H₂MgHgO₂F₂ [Pm]
functional: PBEsol+D3
electron effective mass: 0.43 m_e

Cd₂SiGeP₃As [P1]
functional: WC
electron effective mass: 0.09 m_e

SnAl₂IBr₅ [P1]
functional: SOGGA11
electron effective mass: 2.30 m_e

Al₈Cd₂As₇PS₂ [Pm]
functional: PBEsol+D3(BJ)
remark: doubtful
electron effective mass: 0.34 m_e